With rVV10, we obtain for I4Br3F (space group Imm2) a me* of 0.45 m₀.